Simulation summary

According to SevenNet-l3i5 (machine-learned potential), Ag4In (P-6m2) has a lowest zone-center optical phonon frequency (negative if imaginary) of 16.63 cm^-1.
At the PET-OMat-S (machine-learned potential) level, TaNbCN (Pmm2) (-1.2% biaxial strain in the (010) plane) shows a lowest zone-center optical phonon frequency (negative if imaginary) of 173.9 cm^-1.
At the r2SCAN meta-GGA level, SnZrO3 (R3m) (-0.5% biaxial strain in the (0001) plane) shows a lowest zone-center optical phonon frequency (negative if imaginary) of 151.2 cm^-1, an average high-frequency dielectric constant of 5.322, a static refractive index n(0) averaged over directions of 2.307 and a signed birefringence (nε − nω) of -0.105.
According to PET-MAD-S 1.6 (machine-learned potential), L12 lanthanum tristannide (+1.5% uniaxial strain along [001]) has a lowest zone-center optical phonon frequency (negative if imaginary) of 38.11 cm^-1.
According to GGA-PBE, YScN2 (P4/mmm) (-4.5% uniaxial strain along [100]) has a lowest zone-center optical phonon frequency (negative if imaginary) of -182.9 cm^-1.
According to WC, YZn3C2 (P6/mmm) has a lowest zone-center optical phonon frequency (negative if imaginary) of -199.1 cm^-1.
At the r2SCAN meta-GGA level, MgCl2 (Pnnm) shows a lowest zone-center optical phonon frequency (negative if imaginary) of 57.13 cm^-1.
At the rev-vdW-DF2 level, cubic tripotassium bismuthide (+2% uniaxial strain along [110]) shows a lowest zone-center optical phonon frequency (negative if imaginary) of 52.57 cm^-1.